| formula | symmetry | theory | result |
|---|---|---|---|
| tetragonal Hf4AuIn | P4/mmm, #123 | r²SCAN | number of electrons in occupied 5d states per Hf atom 3.0; occupied Hf 5d band centre relative to EF -1.89 eV; number of electrons in occupied 5d states per Au atom 9.5; occupied Au 5d band centre relative to EF -5.49 eV; number of electrons in occupied 5s states per In atom 1.1; occupied In 5s band centre relative to EF -6.08 eV |
| tetragonal Ni6GaSn | P4/mmm, #123 | r²SCAN | enthalpy of formation -0.20 eV/atom |
| monoclinic Rb4(O2)Br3 | C2/c, #15 | r2SCAN+rVV10 | VB1–VB2 splitting in the spin channel of the VBM 0.00 eV; splitting between the highest spin-up and highest spin-down valence states 0.45 eV |
| NaGa(SeO3)2 | Pnma | r²SCAN | electron DOS effective mass 0.78 m0; 300 K effective density of conduction-band states NC 1.7e+19 cm^-3; energy offset of the second conduction band from the first 0.11 eV; hole eff. mass 2.4 m0; effective hole mass for density of states calculations 4.9 m0; hole effective density of states (Nv) at room temperature 2.7e+20 cm^-3 |
| orthorhombic Mg2Pd5Al | Pbam, #55 | r²SCAN | unsigned quadrupole coupling constant (QCC) of Al 5.00 MHz; highest pure quadrupole resonance frequency of aluminum 1.49 MHz |
| monoclinic BaGa2Si2O8 | P21/c, #14 | r²SCAN | hole mass 13° off the c-axis 13 m0; mh* (∥ b) 22 m0; hole effective mass mh* at 13° from the (100) normal 39 m0 |
| triclinic C14H28N2O8 | P-1, #2 | r2SCAN+rVV10 | incompressibility 22 GPa |
| HfAuZn11 | C2/m | r²SCAN | energy width ΔE of the hyperbolic window 0.00 eV; average imaginary part of the interband relative permittivity (800–2500 nm) 46 |
| orthorhombic Mg2FeO4 | Cmmm, #65 | r2SCAN+U | conduction-band effective mass 1.50 m0 |
| rhombohedral K4Pb3O8 | R-3m, #166 | r²SCAN | first-neighbor distance r(Pb–O) 2.21 Å; first-neighbor distance r(K–O) 2.50 Å |
| tetragonal Mg4InGa5 | P4/mmm, #123 | r²SCAN | ρλ figure of merit along the worst transport axis 10.9 ×10⁻¹⁶ Ω m² |
| tetragonal Nb3Mo2Ru | P4/mmm, #123 | r²SCAN | average Bader volume of Nb 14.4 Å^3; average Bader volume of Mo 17.9 Å^3; average Bader volume of Ru 19.3 Å^3 |
| orthorhombic NbPtSi | Pnma, #62 | r²SCAN | average Bader volume of Nb 13.9 Å^3; average Bader volume of Pt 20.0 Å^3; average Bader volume of Si 11.7 Å^3 |
| cubic LiMnNiGe | F-43m, #216 | r²SCAN | reflectance trough wavelength 450 nm; reflectance at the dip 41 % |
| rhombohedral Y8Si3PTe3 | R-3m, #166 | r2SCAN+rVV10 | number of electrons in occupied 4d states per Y atom 2.0; number of electrons in occupied 3p states per Si atom 3.3; occupied Si 3p band centre relative to EF -1.68 eV; number of electrons in occupied 3p states per P atom 4.0; occupied P 3p band centre relative to EF -2.95 eV; number of electrons in occupied 5s states per Te atom 1.6 |
| triclinic C32H36Al2Cl2CrN2S2 | P-1, #2 | r2SCAN+rVV10 | conduction-band effective mass 42.00 m0 |
| orthorhombic HfV2Mo | Immm, #71 | r²SCAN | density of states at the Fermi energy 1.02 per eV per atom |
| B2 TbCd | - | r²SCAN | imaginary part of the dielectric constant due to interband transitions at 3 eV 11; imaginary part of the dielectric constant due to interband transitions at 5 eV 3.8 |
| tetragonal Rb2SbOF5 | I4mm, #107 | r2SCAN shifted to the HSE06 gap | n(E ⊥ c) at 589 nm 1.46; c-axis refractive index at 589 nm 1.50 |
| RbLiMn2I8 | P-3 | r2SCAN+U+rVV10 | density of states at the Fermi energy 0.60 per eV per atom |
| monoclinic La6Pt3Ge | P21/m, #11 | r²SCAN | calculated band-gap energy (incl. SOC) 0.00 eV |
| rhombohedral Ra3Ta2O8 | R-3m, #166 | r2SCAN shifted to the HSE06 gap | n(E ⊥ c) at 589 nm 1.90; c-axis refractive index at 589 nm 1.91 |
| NaBa3Eu3Si6O20 | Ama2 | r²SCAN | first-neighbor distance r(Si–O) 1.58 Å; first-neighbor distance r(Eu–O) 2.28 Å; first-neighbor distance r(Na–O) 2.38 Å; first-neighbor distance r(Ba–O) 2.62 Å |
| RhIrP | F-43m | r²SCAN | enthalpy of formation -0.67 eV/atom |